First-principles data

At the r²SCAN+rVV10 level, a sheet of SiS2 [P21/c] (1 layer) shows a hole effective mass (harmonic mean over directions) of 1.506 m_e.
At the AM05 level, ordered HfGe₁.₅Si₀.₅N₄ [#6] (remark: doubtful) shows a hole effective mass (harmonic mean over directions) of 1.516 m_e.
At the PBE+D3(BJ) level, YScCl₆ [#146] shows a hole effective mass (harmonic mean over directions) of 1.395 m_e, a Voigt–Reuss–Hill shear modulus of 7.26 GPa, an E_VRH of 18.76 GPa, an elastic stiffness coefficient c11 of 35.04 GPa and an elastic stiffness coefficient c12 of 18.31 GPa.
At the vdW-DF-C09 level, HfGe2N4 [Fd-3m] shows a hole effective mass (harmonic mean over directions) of 0.866 m_e.
At the PBE+U level, Cu4SO [P-43m] shows a hole effective mass (harmonic mean over directions) of 0.621 m_e.
At the PBE level, HfZrGeTiO8 [P2] (remark: doubtful) shows a hole effective mass (harmonic mean over directions) of 2.321 m_e.
At the PBEsol level, ordered AlSb₀.₇₅As₀.₂₅ [#215] shows a hole effective mass (harmonic mean over directions) of 0.174 m_e, a Voigt–Reuss–Hill shear modulus of 30.91 GPa, an E_VRH of 78.67 GPa, a highest Γ-point phonon frequency of the simulation cell of 348.8 cm-1 and an energy of mixing ΔE_mix (reference states: AlSb and AlAs, both in space group F4̄3m) of 23.06 meV per atom.
According to r²SCAN+D3(BJ), a two-dimensional crystal of ordered Hf₀.₅Ti₀.₅S₂ [#10] (1-layer slab) has a hole effective mass (harmonic mean over directions) of 0.218 m_e.
According to r²SCAN+D3(BJ)-ATM, a two-dimensional crystal of ordered SnS₁.₅Se₀.₅ [#8] (1-layer slab) (remark: doubtful) has a hole effective mass (harmonic mean over directions) of 0.474 m_e.
According to rSCAN, ordered Al₀.₂₅In₀.₇₅Sb₀.₅As₀.₅ [#35] (remark: doubtful: the gap is so narrow that the bands may be inverted) has a hole effective mass (harmonic mean over directions) of 0.078 m_e.
According to PBEsol, SnSi₂Ge₃ [#44] (remark: doubtful: the gap is so narrow that the bands may be inverted) has a hole effective mass (harmonic mean over directions) of 0.081 m_e.
According to PBE+D3, ordered Ba₁.₅Sr₀.₅OI₂ [#8] (remark: doubtful) has a hole effective mass (harmonic mean over directions) of 1.753 m_e.
According to rev-vdW-DF2, a two-dimensional crystal of ordered Sn₀.₅Ge₀.₅Se [#26] (1-layer slab) has a hole effective mass (harmonic mean over directions) of 0.204 m_e.
According to r2SCAN, ordered Na₀.₅Li₀.₅Cl [#123] has a hole effective mass (harmonic mean over directions) of 1.230 m_e.
At the PBE+D3 level, a two-dimensional crystal of SnZnSe₂ [#160] (1-layer slab) shows a hole effective mass (harmonic mean over directions) of 0.241 m_e.
At the r²SCAN+D3(BJ)-ATM level, Sc3In4GaBAl3N12 [P3] shows a hole effective mass (harmonic mean over directions) of 0.763 m_e and an energy of mixing ΔE_mix (reference states: Sc₃Ga₅BAl₃N₁₂ and Sc₃In₅BAl₃N₁₂, both in space group P31m) of -6.237 meV per atom.
According to LDA, Na₄B₂O₅ [#15] (remark: doubtful) has a hole effective mass (harmonic mean over directions) of 6.957 m_e.
At the PBEsol level, In₃AsP₂ [#36] shows a hole effective mass (harmonic mean over directions) of 0.078 m_e.
According to revPBE, ZrGe₂Si₃N₈ [#166] has a hole effective mass (harmonic mean over directions) of 0.428 m_e and an energy of mixing ΔE_mix (reference states: Ge₃Si₃N₈ and Zr₃Si₃N₈, both in space group R3̄m) of 82.17 meV per atom.
At the PBEsol level, ordered Mg₀.₅Cd₀.₅SnSi₂O₆ [#5] (remark: doubtful) shows a hole effective mass (harmonic mean over directions) of 1.397 m_e.
At the PBE level, ordered Cs₁.₅Rb₂.₅PbCl₆ [#155] shows a hole effective mass (harmonic mean over directions) of 3.760 m_e and an energy of mixing ΔE_mix (reference states: Cs₄PbCl₆ and Rb₄PbCl₆, both in space group R3̄c) of -1.517 meV per atom.
At the r2SCAN level, Zr2SiGeO8 [Pmmm] shows a hole effective mass (harmonic mean over directions) of 2.458 m_e.
According to r²SCAN+D3(BJ), a two-dimensional crystal of ordered In₀.₅Al₀.₂₅Ga₀.₂₅Se₀.₅Te₀.₅ [#6] (1-layer slab) has a hole effective mass (harmonic mean over directions) of 0.250 m_e.
At the vdW-DF-cx level, LiLa₂TaO₆ [#14] (remark: doubtful) shows a hole effective mass (harmonic mean over directions) of 2.259 m_e.